Computed values

When Br1 C1 Ca2 I1 N2 (Cm) is calculated with HSE06+BSE, the n at 589 nm including e–h interaction is 2.064. We ran r²SCAN on Al1 Ga1 In2 S4 (Cm) (biaxial ε_∥ = +0.5%, (010) plane) and found that its theoretical minimum direct band gap is 1.817 eV. When KNaLiP (R3m) is calculated with PBEsol, the lowest optical phonon frequency at Γ (imaginary shown as negative) is 98.94 cm⁻¹. When Cs1 F4 Pd1 Rb1 (Pmmm) is calculated with HSE06, the theoretical minimum direct band gap is 4.074 eV.